Computed values

- strontium cadmium oxide (Sr2CdO3) in P-3m1: r2SCAN+rVV10 net magnetic moment 0.00 μB per atom